{"formula": "rock-salt ScAs", "sg": "Fm-3m", "xc": "PBEsol", "incompressibility [GPa]": 93}